Relaxed structures from a DFT study of these cases:
- an O vacancy with 2 N in place of 2 O beside it near the interface of Al2O3 on Al0.25Ga0.75N(0001)
- an O vacancy near the interface of Al2O3 on Al0.25Ga0.75N(0001)

They can include metastable forms and reference structures, such as a clean host or a free molecule. Learned potentials proposed many of the starting structures, and made any amorphous part.

A periodic cell (Al71Ga56H4N77O76, charge +4), relaxed in r2SCAN:
284
Lattice="11.4785 0 0 -0.4415 11.47 0 -0.3357 -0.4538 23.5157" pbc="T T T"
N 3.473 0.889 0.018
N 5.567 3.175 0.059
N 2.523 4.01 0.11
N 10.937 4.792 0.111
N 7.828 5.488 0.082
N 0.795 10.092 0.074
N 0.338 1.685 0.207
N 8.707 2.397 0.173
N 4.698 6.291 0.215
N 6.908 8.592 0.2
N 6.519 0.16 0.334
N 1.72 7.085 0.29
N 3.931 9.326 0.256
N 9.099 10.929 0.345
N 10.025 7.847 0.353
Al 5.154 1.45 0.735
Ga 2.165 2.187 0.71
Ga 7.332 3.719 0.702
Ga 10.459 3.009 0.759
Ga 4.304 4.474 0.771
Ga 1.205 5.261 0.802
Ga 9.558 6.004 0.815
Ga 6.523 6.768 0.79
Ga 2.552 10.623 0.762
Ga 10.943 11.338 0.816
Al 8.262 0.716 0.901
Al 3.469 7.578 0.856
Ga 0.339 8.357 0.864
Ga 8.648 9.1 0.913
Al 5.644 9.833 0.869
N 5.149 1.383 2.69
N 2.127 2.164 2.696
N 10.487 2.966 2.721
N 7.375 3.721 2.709
N 4.294 4.486 2.736
N 2.531 10.658 2.731
N 8.217 0.676 2.788
N 1.215 5.299 2.761
N 9.588 6.01 2.775
N 6.502 6.792 2.753
N 3.379 7.552 2.751
N 0.369 8.3 2.81
N 8.7 9.086 2.837
N 5.637 9.882 2.766
N 10.924 11.364 2.766
Al 3.414 0.922 3.335
Ga 5.613 3.18 3.322
Ga 2.52 3.962 3.338
Al 6.479 0.17 3.358
Ga 0.345 1.69 3.356
Ga 8.713 2.464 3.37
Ga 10.929 4.74 3.386
Ga 7.812 5.496 3.37
Ga 4.731 6.277 3.364
Al 1.661 7.037 3.384
Ga 10.046 7.801 3.395
Ga 6.93 8.571 3.419
Ga 3.847 9.356 3.359
Ga 0.789 10.107 3.401
Ga 9.143 10.882 3.411
N 6.496 0.159 5.276
N 3.37 0.882 5.257
N 0.282 1.709 5.32
N 8.751 2.467 5.349
N 5.617 3.202 5.288
N 2.51 3.963 5.294
N 7.781 5.538 5.334
N 4.767 6.302 5.337
N 1.636 7.024 5.29
N 3.815 9.373 5.326
N 10.896 4.701 5.351
N 9.999 7.825 5.359
N 6.96 8.544 5.383
N 0.796 10.112 5.352
N 9.14 10.822 5.383
Ga 8.26 0.669 5.932
Ga 5.134 1.418 5.883
Ga 2.067 2.18 5.938
Al 10.484 2.953 5.948
Ga 7.379 3.734 5.918
Ga 4.281 4.489 5.881
Ga 1.192 5.241 5.947
Ga 9.574 6.014 5.939
Al 6.5 6.796 5.929
Ga 3.394 7.569 5.921
Ga 0.313 8.316 5.936
Ga 5.608 9.84 5.924
Al 2.517 10.619 5.926
Ga 11.367 -0.095 5.955
Al 8.697 9.065 5.954
N 5.113 1.428 7.84
N 4.23 4.463 7.829
N 6.491 6.797 7.845
N 2.53 10.585 7.838
N -0.085 -0.075 7.929
N 2.023 2.21 7.921
N 10.479 2.901 7.866
N 7.398 3.707 7.895
N 1.217 5.205 7.93
N 9.569 5.991 7.9
N 3.392 7.603 7.905
N 0.304 8.298 7.894
N 8.698 9.068 7.881
N 5.563 9.838 7.908
N 8.261 0.698 7.954
Ga 6.432 0.174 8.431
Al 8.734 2.484 8.415
Ga 5.585 3.209 8.425
Ga 4.709 6.25 8.385
Ga 3.348 0.905 8.497
Al 0.303 1.671 8.532
Al 2.531 3.946 8.485
Ga 10.886 4.714 8.525
Ga 7.795 5.524 8.505
Ga 1.616 7.022 8.485
Ga 10.03 7.766 8.527
Ga 6.923 8.582 8.515
Al 3.817 9.368 8.455
Ga 0.772 10.067 8.547
Ga 9.196 10.84 8.471
N 8.752 2.487 10.344
N 4.673 6.218 10.332
N 6.431 0.206 10.44
N 5.563 3.22 10.363
N 2.618 3.946 10.399
N 3.824 9.394 10.396
N 3.331 0.851 10.466
N 0.267 1.656 10.478
N 10.847 4.694 10.501
N 7.699 5.542 10.51
N 1.643 7.009 10.489
N 10.027 7.738 10.469
N 6.885 8.649 10.547
N 0.792 10.013 10.522
N 9.174 10.871 10.504
Ga 8.244 0.689 10.587
Ga 3.428 7.573 10.748
Ga 7.332 3.695 10.927
Ga 5.059 1.487 11.024
Al 10.459 2.924 11.03
Al 4.343 4.488 10.992
Ga 1.218 5.179 10.958
Ga 8.746 9.065 11.046
Al 5.543 9.936 11.005
Ga 2.048 2.196 11.057
Ga 6.336 6.85 11.051
Al 2.489 10.581 11.11
Ga -0.064 -0.175 11.214
Ga 9.503 5.998 11.225
Ga 0.301 8.22 11.2
O 7.325 3.17 12.724
O 4.938 4.686 12.715
O 5.223 7.4 12.691
O 5.309 10.238 12.727
O 10.388 2.915 12.841
O 1.242 4.981 12.767
O 9.173 9.037 12.847
O 4.691 1.896 12.87
O 2.522 10.748 12.884
O 1.823 2.368 12.954
N 8.841 6.1 13.031
O -0.268 10.804 13.043
O 0.251 7.838 13.077
H 8.613 0.397 13.624
Al 0.486 3.599 13.642
Al 8.79 2.91 13.7
Al 5.696 3.23 13.653
Al 4.449 6.111 13.688
Al 8.423 7.759 13.761
Al 5.498 8.81 13.761
Al 0.963 6.362 13.947
Al 4.028 10.986 13.881
Al 3.233 2.202 14.004
Al 10.721 9.186 13.988
O 2.799 6.542 14.072
Al 1.179 11.141 14.177
O 8.768 1.083 14.293
O 11.039 5.117 14.418
N 7.002 8.479 14.668
O 4.208 3.46 14.821
O 4.226 9.414 14.832
O 5.577 0.42 14.921
O 3.182 0.627 14.918
Al 9.357 5.582 14.905
O 9.748 7.558 14.985
O 6.768 2.815 15.103
O 8.987 3.833 15.116
O 0.788 9.617 15.088
O 0.584 0.759 15.172
O 9.528 10.168 15.172
Al 10.355 0.381 15.293
O 1.06 3.333 15.323
O 4.931 6.396 15.356
Al 7.014 1.082 15.574
O 7.609 5.81 15.709
O 1.124 6.269 15.839
Al 2.917 6.481 15.944
Al 7.994 9.55 15.864
Al 6.518 7.199 16.036
Al 0.142 4.804 16.193
Al 7.479 4.087 16.264
Al 4.546 0.808 16.446
O 7.351 11.096 16.418
O 10.274 1.514 16.587
Al 0.653 2.015 16.558
Al 4.337 3.912 16.556
Al 4.118 9.137 16.571
O 2.675 8.126 16.652
Al 1.096 9.023 16.721
O 10.054 5.703 16.752
Al 9.702 7.448 16.924
O 8.078 8.192 16.987
O 3.813 2.306 17.124
O 6.18 1.362 17.157
O 3.199 5.151 17.163
O 5.405 8.076 17.231
O 5.932 4.334 17.254
O -0.559 8.685 17.293
O 3.994 10.72 17.342
O -0.003 3.536 17.499
O 8.564 3.78 17.69
Al 9.654 2.442 17.93
Al 7.216 0.302 18.017
O 1.555 1.347 17.983
O 1.591 9.784 18.314
O 8.568 1.145 18.629
Al 9.101 5.26 18.621
Al 3.309 2.258 18.835
O 9.705 7.051 18.831
Al 5.081 7.605 18.93
Al 10.34 9.283 18.907
Al 1.575 -0.082 19.057
Al 5.88 4.542 19.069
Al 2.892 5.292 19.117
O 5.952 10.69 19.123
O -0.599 10.981 19.071
O 2.163 3.632 19.202
O 4.63 5.927 19.204
O 1.588 6.585 19.186
O 8.726 10.034 19.194
Al 0.345 3.409 19.317
O 3.749 8.739 19.269
Al 4.125 10.577 19.275
O 10.637 2.097 19.395
O 3.419 0.532 19.475
O 4.827 3.157 19.543
O 10.658 4.839 19.529
Al 1.934 8.377 19.499
Al 9.908 0.439 19.572
O 7.52 5.118 19.59
Al -0.22 6.603 19.732
Al 7.165 9.563 19.723
O 6.512 7.987 19.811
O 0.088 8.457 19.946
O 1.579 -0.363 20.989
O 3.006 5.112 21.136
O 0.556 3.53 21.206
O 3.975 10.529 21.209
O 9.327 0.551 21.288
O 6.7 1.969 21.256
O 2.032 8.553 21.326
O 3.395 2.22 21.426
Al 5.213 2.848 21.401
O 5.765 4.683 21.415
Al 3.164 0.383 21.548
O 8.922 3.759 21.474
Al 7.573 5.045 21.513
O 10.804 6.304 21.477
O 7.26 9.662 21.494
O 8.012 6.835 21.626
O 4.818 7.556 21.594
Al 0.465 9.511 21.63
Al 2.246 3.599 21.724
Al 10.589 4.461 21.69
O 10.024 9.208 21.655
Al 8.328 2.039 21.789
Al 6.617 7.988 21.76
Al 4.438 5.821 21.856
Al 3.652 8.908 21.899
Al 9.612 7.474 22.041
Al 8.753 10.41 22.035
H -0.012 1.21 22.7
H 6.214 -0.31 22.822
H 1.354 6.657 22.784

A periodic cell (Al71Ga56H4N77O76, charge +3, net moment 1 μB), relaxed in r2SCAN:
284
Lattice="11.4785 0 0 -0.4415 11.47 0 -0.3357 -0.4538 23.5157" pbc="T T T"
N 3.48 0.894 0.024
N 5.566 3.184 0.054
N 2.519 4.015 0.128
N 10.937 4.8 0.128
N 7.824 5.498 0.082
N 0.795 10.095 0.073
N 0.345 1.688 0.21
N 8.712 2.405 0.176
N 4.694 6.299 0.217
N 6.904 8.599 0.202
N 6.526 0.169 0.335
N 1.721 7.091 0.293
N 3.933 9.335 0.263
N 9.102 10.931 0.346
N 10.022 7.853 0.357
Al 5.164 1.46 0.735
Ga 2.17 2.189 0.721
Ga 7.338 3.723 0.703
Ga 10.466 3.011 0.762
Ga 4.31 4.472 0.777
Ga 1.207 5.264 0.811
Ga 9.555 6.005 0.821
Ga 6.523 6.77 0.79
Ga 2.554 10.63 0.768
Ga 10.946 11.343 0.816
Al 8.272 0.724 0.899
Al 3.471 7.582 0.858
Ga 0.341 8.359 0.863
Ga 8.648 9.104 0.917
Al 5.651 9.842 0.872
N 5.161 1.389 2.688
N 2.141 2.169 2.703
N 10.504 2.969 2.723
N 7.388 3.726 2.711
N 4.304 4.492 2.741
N 2.54 10.667 2.734
N 8.229 0.682 2.786
N 1.227 5.306 2.766
N 9.598 6.014 2.783
N 6.509 6.8 2.755
N 3.387 7.562 2.75
N 0.38 8.307 2.808
N 8.709 9.094 2.842
N 5.649 9.892 2.767
N 10.935 11.369 2.767
Al 6.492 0.181 3.35
Al 3.429 0.931 3.333
Ga 5.624 3.19 3.314
Ga 2.532 3.974 3.332
Ga 0.357 1.696 3.35
Ga 8.727 2.473 3.357
Ga 10.941 4.747 3.376
Ga 7.818 5.505 3.361
Ga 4.739 6.285 3.356
Al 1.67 7.045 3.374
Ga 10.058 7.809 3.384
Ga 6.938 8.579 3.412
Ga 3.857 9.366 3.351
Ga 0.798 10.113 3.398
Ga 9.153 10.891 3.403
N 6.518 0.166 5.271
N 3.394 0.888 5.261
N 0.307 1.71 5.322
N 8.777 2.465 5.341
N 5.634 3.202 5.285
N 2.53 3.969 5.293
N 10.925 4.701 5.348
N 7.802 5.542 5.335
N 4.786 6.31 5.334
N 1.658 7.033 5.278
N 3.837 9.385 5.318
N 10.028 7.837 5.353
N 6.982 8.554 5.385
N 0.82 10.117 5.356
N 9.162 10.83 5.383
Ga 8.281 0.672 5.924
Ga 5.159 1.419 5.881
Ga 2.092 2.187 5.931
Al 10.509 2.954 5.932
Ga 7.401 3.726 5.888
Ga 4.301 4.492 5.861
Ga 1.223 5.254 5.936
Ga 9.608 6.02 5.901
Al 6.52 6.803 5.911
Ga 3.413 7.581 5.905
Ga 0.345 8.318 5.933
Al 8.726 9.072 5.936
Ga 5.626 9.851 5.913
Al 2.543 10.625 5.925
Ga 11.391 -0.092 5.95
N 5.147 1.423 7.849
N 4.254 4.466 7.814
N 6.525 6.805 7.839
N 2.564 10.593 7.838
N -0.055 -0.073 7.934
N 2.055 2.219 7.924
N 10.507 2.9 7.858
N 7.426 3.688 7.867
N 1.266 5.229 7.924
N 9.627 5.999 7.861
N 3.423 7.622 7.875
N 0.354 8.298 7.897
N 8.742 9.073 7.874
N 5.59 9.851 7.902
N 8.285 0.692 7.959
Ga 4.712 6.265 8.339
Al 8.762 2.474 8.402
Ga 5.607 3.214 8.396
Ga 7.857 5.501 8.396
Ga 6.46 0.173 8.462
Ga 3.378 0.91 8.499
Al 0.338 1.675 8.518
Al 2.558 3.959 8.476
Ga 10.943 4.72 8.474
Ga 1.683 7.043 8.525
Ga 10.08 7.769 8.5
Ga 6.958 8.612 8.458
Al 3.847 9.368 8.477
Ga 0.812 10.069 8.541
Ga 9.224 10.848 8.469
N 8.779 2.485 10.342
N 5.581 3.23 10.339
N 4.729 6.228 10.275
N 2.639 3.97 10.402
N 10.911 4.695 10.441
N 7.812 5.513 10.394
N 3.867 9.418 10.385
N 6.466 0.193 10.502
N 3.36 0.871 10.476
N 0.303 1.662 10.471
N 1.738 7.031 10.532
N 10.089 7.733 10.454
N 6.928 8.64 10.547
N 0.836 10.016 10.518
N 9.204 10.863 10.512
Ga 8.28 0.689 10.634
Ga 6.461 6.801 10.687
Ga 7.343 3.699 10.855
Ga 5.089 1.503 11.035
Al 10.502 2.936 10.986
Al 4.371 4.516 10.958
Ga 1.257 5.211 10.97
Ga 3.545 7.605 10.964
Ga 8.795 9.053 11.039
Ga 2.081 2.217 11.054
Ga 9.58 5.978 11.104
Al 5.561 9.911 11.08
Al 2.538 10.588 11.112
Ga -0.023 -0.171 11.179
Ga 0.367 8.222 11.21
O 4.445 7.506 12.639
O 7.32 3.457 12.711
O 4.843 4.75 12.691
O 10.412 3.073 12.783
O 1.143 5.044 12.791
O 9.266 8.891 12.823
O 5.297 10.071 12.803
O 4.726 2.009 12.85
O 2.547 10.774 12.893
O 1.847 2.419 12.961
N 8.895 5.826 13.008
O -0.227 10.816 12.996
O 0.266 7.859 13.13
Al 8.898 3.803 13.438
Al 5.691 3.357 13.639
Al 0.509 3.596 13.648
H 8.455 0.322 13.664
Al 4.203 6.078 13.699
Al 8.486 7.642 13.745
Al 5.311 8.53 13.868
Al 10.758 9.281 13.939
Al 4.062 10.882 13.903
Al 3.287 2.219 13.983
Al 0.817 6.361 14.036
Al 1.624 -0.252 14.182
O 8.645 0.999 14.328
O 2.626 6.326 14.393
O 10.926 5.13 14.488
N 7.038 8.445 14.528
O 4.133 3.567 14.812
O 5.551 0.437 14.875
O 3.148 0.679 14.926
O 4.166 9.401 14.927
O 5.153 6.728 14.975
O 0.486 0.826 15.08
O 6.628 2.885 15.105
O 9.679 7.44 15.066
O 0.78 9.697 15.107
O 9.544 10.169 15.097
Al 10.23 0.438 15.213
O 8.903 3.867 15.151
Al 9.298 5.62 15.219
Al 7.041 1.118 15.449
O 0.99 3.38 15.36
Al 7.983 9.56 15.735
O 7.562 5.805 15.84
O 0.833 6.337 16.032
Al 6.559 7.27 16.005
Al 2.561 6.474 16.168
Al 7.379 4.046 16.301
Al 0.043 4.753 16.265
Al 4.566 0.816 16.422
O 7.303 11.048 16.362
Al 0.578 1.985 16.544
O 10.224 1.485 16.592
Al 4.277 3.901 16.569
Al 4.051 9.114 16.648
O 2.557 8.151 16.728
Al 1.016 9.131 16.761
O 9.961 5.702 16.924
O 8.021 8.252 16.942
Al 9.649 7.51 17.01
O 6.208 1.375 17.084
O 3.802 2.295 17.139
O 3.162 5.17 17.189
O 5.345 8.004 17.215
O 5.846 4.363 17.281
O 10.851 8.766 17.324
O 3.973 10.74 17.348
O -0.087 3.496 17.527
O 8.493 3.745 17.717
Al 7.203 0.267 17.935
Al 9.598 2.413 17.938
O 1.488 1.322 17.952
O 1.564 9.828 18.347
O 8.533 1.103 18.613
Al 9.062 5.25 18.635
Al 3.316 2.273 18.86
O 9.674 7.13 18.889
Al 5.069 7.598 18.936
Al 10.296 9.281 18.987
Al 1.535 -0.053 19.087
Al 5.849 4.553 19.105
O 5.924 10.709 19.098
O 2.125 3.624 19.191
Al 2.868 5.281 19.215
O 4.594 5.933 19.243
O 1.58 6.587 19.207
O 3.736 8.754 19.225
O 8.69 10.042 19.225
O -0.629 10.978 19.151
Al 0.296 3.401 19.339
Al 4.103 10.605 19.269
O 10.576 2.099 19.422
O 3.386 0.554 19.481
O 10.638 4.866 19.522
Al 1.927 8.393 19.502
Al 9.859 0.43 19.588
O 4.797 3.171 19.567
O 7.494 5.139 19.601
Al 7.121 9.596 19.738
Al -0.237 6.616 19.752
O 6.494 8.007 19.808
O 0.098 8.46 19.965
O 1.572 -0.346 21.016
O 6.704 1.998 21.241
O 0.539 3.541 21.213
O 2.985 5.105 21.155
O 3.966 10.539 21.197
O 9.298 0.554 21.302
O 2.042 8.569 21.325
O 3.378 2.226 21.438
O 5.75 4.696 21.414
Al 5.215 2.849 21.453
O 8.918 3.777 21.48
Al 7.562 5.054 21.54
O 10.795 6.309 21.491
O 7.227 9.68 21.507
Al 3.156 0.393 21.566
O 8.001 6.848 21.626
O 4.804 7.566 21.59
O 10.008 9.211 21.641
Al 0.466 9.521 21.642
Al 10.577 4.471 21.729
Al 8.318 2.051 21.799
Al 2.225 3.59 21.762
Al 6.607 7.997 21.769
Al 4.427 5.83 21.868
Al 3.652 8.925 21.915
Al 8.735 10.412 22.041
Al 9.6 7.48 22.051
H -0.002 1.209 22.704
H 6.226 -0.304 22.824
H 1.354 6.661 22.788

A periodic cell (Al71Ga56H4N77O76, charge +1, net moment 1 μB), relaxed in r2SCAN:
284
Lattice="11.4785 0 0 -0.4415 11.47 0 -0.3357 -0.4538 23.5157" pbc="T T T"
N 3.473 0.89 0.026
N 5.563 3.18 0.043
N 2.517 4.015 0.121
N 10.936 4.799 0.123
N 7.823 5.494 0.07
N 0.794 10.091 0.076
N 0.346 1.683 0.205
N 8.711 2.399 0.165
N 4.692 6.295 0.209
N 6.902 8.596 0.19
N 6.521 0.162 0.322
N 1.718 7.085 0.292
N 3.927 9.328 0.256
N 9.101 10.927 0.341
N 10.021 7.847 0.352
Al 5.16 1.456 0.733
Ga 2.17 2.191 0.727
Ga 7.335 3.718 0.698
Ga 10.467 3.006 0.756
Ga 4.307 4.467 0.774
Ga 1.208 5.259 0.818
Ga 9.554 5.999 0.822
Ga 6.521 6.765 0.787
Ga 2.553 10.624 0.776
Ga 10.946 11.339 0.82
Al 8.268 0.717 0.892
Al 3.468 7.575 0.861
Ga 0.34 8.353 0.869
Ga 8.646 9.098 0.914
Al 5.645 9.835 0.866
N 5.159 1.38 2.678
N 2.145 2.163 2.706
N 10.51 2.96 2.708
N 7.386 3.716 2.694
N 4.303 4.484 2.732
N 6.51 6.789 2.744
N 3.387 7.552 2.748
N 2.543 10.656 2.738
N 8.227 0.668 2.77
N 1.231 5.297 2.769
N 9.601 6.003 2.776
N 0.384 8.295 2.81
N 8.711 9.081 2.828
N 5.645 9.88 2.754
N 10.94 11.359 2.763
Al 6.49 0.168 3.349
Al 3.431 0.921 3.344
Ga 8.73 2.461 3.346
Ga 5.621 3.181 3.316
Ga 0.359 1.687 3.359
Ga 2.538 3.968 3.354
Ga 10.945 4.735 3.384
Ga 7.819 5.492 3.363
Ga 4.74 6.273 3.363
Al 1.675 7.034 3.392
Ga 10.058 7.799 3.393
Ga 6.939 8.57 3.413
Ga 3.861 9.352 3.369
Ga 0.8 10.102 3.411
Ga 9.155 10.877 3.403
N 6.515 0.147 5.253
N 3.395 0.872 5.263
N 0.313 1.699 5.321
N 8.79 2.447 5.301
N 5.627 3.188 5.272
N 2.541 3.96 5.311
N 10.935 4.684 5.344
N 7.807 5.521 5.322
N 4.791 6.293 5.325
N 1.67 7.016 5.294
N 3.842 9.362 5.329
N 10.034 7.823 5.351
N 6.986 8.541 5.366
N 0.826 10.101 5.36
N 9.172 10.808 5.359
Ga 8.286 0.654 5.915
Ga 5.168 1.402 5.895
Al 10.505 2.937 5.942
Ga 7.407 3.688 5.878
Ga 4.317 4.486 5.902
Ga 9.614 6.002 5.908
Al 6.525 6.79 5.91
Ga 3.431 7.555 5.945
Ga 5.638 9.836 5.942
Al 2.549 10.607 5.94
Ga 11.389 -0.106 5.965
Ga 2.097 2.175 5.951
Ga 1.225 5.238 5.969
Ga 0.352 8.301 5.953
Al 8.725 9.059 5.95
N 5.156 1.403 7.845
N 7.43 3.62 7.817
N 6.54 6.786 7.801
N 2.571 10.569 7.847
N -0.054 -0.084 7.928
N 8.296 0.665 7.872
N 2.063 2.21 7.935
N 10.504 2.882 7.856
N 4.278 4.47 7.854
N 9.635 5.98 7.85
N 3.453 7.587 7.914
N 0.367 8.275 7.911
N 8.737 9.057 7.865
N 5.603 9.828 7.911
N 1.265 5.21 7.956
Ga 7.838 5.443 8.348
Al 8.755 2.405 8.438
Ga 5.629 3.188 8.423
Ga 4.789 6.262 8.444
Ga 6.515 0.168 8.484
Ga 3.393 0.893 8.505
Al 0.333 1.664 8.532
Al 2.578 3.951 8.507
Ga 10.924 4.692 8.509
Ga 10.069 7.761 8.496
Ga 6.962 8.563 8.517
Al 3.863 9.349 8.496
Ga 9.196 10.852 8.499
Ga 1.705 7.025 8.562
Ga 0.806 10.058 8.55
N 7.812 5.374 10.236
N 8.788 2.402 10.325
N 6.48 0.191 10.433
N 5.597 3.203 10.369
N 2.665 3.969 10.43
N 4.86 6.236 10.384
N 3.868 9.395 10.41
N 9.216 10.845 10.447
N 3.358 0.857 10.475
N 0.3 1.663 10.477
N 10.887 4.678 10.496
N 10.084 7.727 10.452
N 0.834 10 10.52
N 1.78 7.016 10.578
N 6.934 8.624 10.552
Ga 7.404 3.616 10.878
Ga 5.112 1.46 11.017
Al 10.449 2.898 11.031
Al 4.419 4.514 10.984
Ga 1.254 5.193 10.989
Ga 9.471 5.972 11.022
Ga 6.671 6.723 11.036
Ga 3.63 7.579 11.004
Ga 8.791 9.076 11.029
Al 5.583 9.945 11.018
Ga 8.291 0.645 11.064
Ga 2.076 2.205 11.058
Al 2.528 10.578 11.112
Ga -0.059 -0.189 11.157
Ga 0.364 8.203 11.211
N 8.151 6.51 12.516
H 8.303 0.642 12.601
O 7.327 3.306 12.742
O 4.897 4.752 12.735
O 4.648 7.543 12.741
O 5.243 10.258 12.739
O 1.103 4.998 12.798
O 4.682 1.95 12.872
O 10.347 2.918 12.858
O 9.175 9.009 12.856
O 2.495 10.808 12.887
O 1.797 2.405 12.961
O -0.261 10.812 12.989
O 0.198 7.862 13.125
Al 5.678 3.311 13.631
Al 0.415 3.58 13.646
Al 4.275 6.104 13.738
Al 8.74 2.81 13.751
Al 8.303 7.826 13.788
Al 5.311 8.828 13.777
Al 10.692 9.303 13.924
Al 3.993 11.061 13.889
Al 3.224 2.248 13.985
Al 0.819 6.363 14.001
Al 1.565 -0.247 14.162
O 2.632 6.423 14.217
O 10.904 5.166 14.468
O 8.678 1.26 14.652
N 6.856 8.502 14.667
O 4.1 3.553 14.81
O 5.555 0.465 14.94
O 3.127 0.695 14.918
O 4.115 9.505 14.882
O 9.556 7.431 15.011
O 0.44 0.815 15.1
O 6.603 2.899 15.121
O 8.859 3.912 15.082
Al 9.286 5.607 15.149
O 0.737 9.694 15.094
O 9.466 10.162 15.161
Al 10.164 0.44 15.305
O 0.951 3.363 15.346
O 4.868 6.422 15.357
Al 7.067 1.114 15.512
O 7.517 5.829 15.772
Al 7.902 9.573 15.844
O 0.965 6.313 15.962
Al 2.761 6.488 16.027
Al 6.417 7.224 16.035
Al 0.077 4.789 16.231
Al 7.371 4.078 16.276
Al 4.585 0.862 16.453
Al 4.292 3.953 16.546
O 7.268 11.057 16.474
Al 0.585 1.981 16.56
Al 4.042 9.183 16.602
O 2.595 8.159 16.677
Al 1.021 9.073 16.715
O 10.318 1.393 16.766
O 9.966 5.717 16.872
Al 9.608 7.499 16.971
O 7.992 8.233 16.997
O 6.21 1.425 17.14
O 3.81 2.337 17.133
O 3.134 5.166 17.2
O 5.321 8.097 17.243
O 5.862 4.375 17.3
O 10.851 8.72 17.296
O 3.974 10.776 17.372
O -0.072 3.528 17.524
O 8.511 3.765 17.684
Al 7.183 0.328 18.015
O 1.543 1.353 17.977
Al 9.612 2.437 17.967
O 1.547 9.81 18.314
Al 9.064 5.264 18.618
O 8.519 1.159 18.685
Al 3.279 2.274 18.833
O 9.659 7.107 18.873
Al 5.04 7.627 18.942
Al 10.309 9.297 18.935
Al 1.551 -0.061 19.071
Al 5.838 4.556 19.113
Al 2.857 5.297 19.15
O 5.923 10.725 19.146
O -0.618 10.992 19.12
O 2.121 3.638 19.206
O 4.587 5.951 19.23
O 1.562 6.598 19.205
O 8.703 10.053 19.214
Al 0.302 3.426 19.336
O 3.713 8.773 19.268
Al 4.104 10.612 19.288
O 10.596 2.119 19.45
O 3.387 0.554 19.494
O 10.628 4.869 19.522
Al 1.906 8.397 19.496
Al 9.879 0.448 19.586
O 4.781 3.17 19.571
O 7.497 5.128 19.596
Al -0.252 6.622 19.738
Al 7.136 9.587 19.721
O 6.481 8.01 19.805
O 0.076 8.47 19.948
O 1.565 -0.354 21.008
O 2.982 5.118 21.146
O 6.703 2 21.234
O 0.539 3.561 21.216
O 3.957 10.543 21.216
O 9.314 0.552 21.303
O 2.019 8.565 21.325
O 3.369 2.226 21.447
Al 5.205 2.846 21.441
O 5.748 4.701 21.399
O 8.918 3.775 21.477
Al 7.561 5.053 21.531
O 10.792 6.315 21.483
O 7.244 9.672 21.493
Al 3.145 0.396 21.57
O 7.999 6.849 21.616
O 4.798 7.569 21.586
Al 0.455 9.52 21.646
Al 10.575 4.476 21.727
O 10.013 9.21 21.651
Al 8.32 2.049 21.789
Al 2.227 3.604 21.751
Al 6.603 7.999 21.763
Al 4.421 5.831 21.86
Al 3.635 8.92 21.907
Al 9.597 7.48 22.049
Al 8.741 10.412 22.038
H 0.004 1.203 22.699
H 6.215 -0.31 22.812
H 1.352 6.653 22.787
